Computed values

| formula | system | theory | remark | estimated residual outward kinetic energy of HfClO2 after escape, for a recoil energy of 18.75 eV [eV] |
|---|---|---|---|---|
| rearranged form of bare monoclinic HfO2(001), then modified (added HCl: 0.9 per nm²) | recoil ejection of HfCl from the surface, collective kick of the HfCl unit (shared ligands in) along the surface normal, outward, 5 Hf–O and 1 Cl–Hf bonds to the surface, Hf at −1.97 Å relative to the highest atom, 1.06 nm² cell, 0 K | r2SCAN molecular dynamics | not checked against measurements; it probably comes clear as an ion, and the cost of making it neutral is counted | 0.02 |